First-principles data

With HSE06, we obtain for monoclinic Bi1 In1 S1 [C2/m, #12] a computed energy band gap of 1.0 eV.

With r2SCAN, we obtain for tetragonal Cd2 Ga1 Li1 S4 [I-42m, #121] an absolute Raman efficiency of the dominant line at wavenumbers greater than 50 cm⁻¹ of 284.9 10⁻⁹ per cm and steradian, a combined scattering efficiency of all Raman peaks above 50 cm⁻¹ (longitudinal optical phonons omitted) of 657.7 10⁻⁹ per cm and steradian, an area fraction of the strongest peak in the Raman spectrum of 43 % and a highest Γ-point phonon frequency without LO–TO splitting of 341 1/cm.

With r2SCAN, we obtain for cubic O6 S2 Sn1 [Pa-3, #205] (non-spin-polarized) an atomic volume of 14 Å³ per atom.

Calculations on the (001) surface of HfZrSb [I4/mmm] (sites: 2) with RPA, on RPBE's structures yield a RPA adsorption energy of CO of -0.89 eV.